formula  space group  system  theory  remark  result
Ti$_{6}$Sb$_{2}$N  P$\bar{3}$m1  -  r2SCAN meta-GGA  -  volume 16.0 Å³ per atom
CsRb$_{2}$VTe$_{4}$  Pnma  temperature: 300  Boltzmann equation in r2SCAN+rVV10  -  mean lattice thermal conductivity at 300 K by the Boltzmann equation in r2SCAN 0.27 W/(m K); lattice thermal conductivity in its worst direction at 300 K by the Boltzmann equation in r2SCAN 0.27 W/(m K); ratio of the best direction's lattice thermal conductivity to the worst's at 300 K by the Boltzmann equation in r2SCAN 1.07; mean width of the phonons, as a share of their frequency, in r2SCAN with dispersion forces at 300 K 5.3 %; share of the lattice thermal conductivity that is tunnelling between modes in r2SCAN with dispersion forces at 300 K 39 %
LiY$_{3}$MgAs$_{4}$  R3m  -  HSE06 hybrid DFT  -  calculated band gap 0.00 eV
Ag$_{2}$CdSiO$_{4}$(0 0 1) slab  I$\bar{4}$  -  r2SCAN meta-GGA  -  surface energy 0.62 J/m²
K$_{2}$TeS$_{2}$  Cmc2$_{1}$  -  r2SCAN+rVV10  -  calculated least direct gap 1.38 eV
BeGeAs$_{2}$  I$\bar{4}$2d  -  r2SCAN+rVV10  -  volume 19.6 Å³ per atom
Fe$_{4}$Ni$_{3}$Cu  I4/mmm  -  r2SCAN meta-GGA  -  bulk modulus 189 GPa
InSiSe$_{3}$  R$\bar{3}$  wavelength: 470, thickness: 400, diameter: 20, bias: 0.8, gap: HSE06, bands: semilocal  HSE06, with r2SCAN's spin-orbit correction  -  calculated band gap in the photodiode 1.67 eV
Au$_{3}$SbS$_{3}$(13$\bar{4}$1) slab  R3c  -  r2SCAN+rVV10  -  surface energy 0.57 J/m²
Sr$_{2}$La$_{3}$Nb$_{3}$O$_{14}$  C2  -  HSE06 hybrid DFT  -  calculated band gap 4.32 eV
MgTe  F$\bar{4}$3m  temperature: 300  Boltzmann equation in PET-MAD, on a structure that the potential relaxed and DFT didn't  -  mean lattice thermal conductivity at 300 K by the Boltzmann equation in a learned potential 17.16 W/(m K); lattice thermal conductivity in its best direction at 300 K by the Boltzmann equation in a learned potential 17.16 W/(m K); lattice thermal conductivity in its worst direction at 300 K by the Boltzmann equation in a learned potential 17.16 W/(m K); ratio of the best direction's lattice thermal conductivity to the worst's at 300 K by the Boltzmann equation in a learned potential 1.00; mean lattice thermal conductivity with one isotope of each element at 300 K by the Boltzmann equation in a learned potential 18.00 W/(m K); mean width of the phonons, as a share of their frequency, at 300 K by the Boltzmann equation in a learned potential 0.87 %
InPb  P6$_{3}$/mmc  -  r2SCAN meta-GGA  -  volume 29.1 Å³ per atom
Na$_{2}$Zn$_{4}$W$_{4}$SiO$_{16}$F$_{6}$  C2/m  -  r2SCANh  without LO-TO splitting  top optical phonon 938 cm⁻¹
Rb3In3BiSb2  P4/nmm  -  r2SCAN+rVV10  -  volume 38.1 Å³ per atom
CuBTe2  I-42d  -  a learned potential, on a structure that the potential relaxed and DFT didn't  -  volume by a learned potential, on a structure that it relaxed and DFT didn't 21.27 Å³ per atom; formation energy by a learned potential, on a structure that it relaxed and DFT didn't 0.044 eV per atom; energy above rivals by a learned potential, on a structure that it relaxed and DFT didn't 95 meV per atom
BeZn$_{8}$As$_{6}$  P2$_{1}$  -  r2SCANh  -  calculated least direct gap 0.80 eV; density 5.80 g/cm³; energy above competing phases 28 meV/atom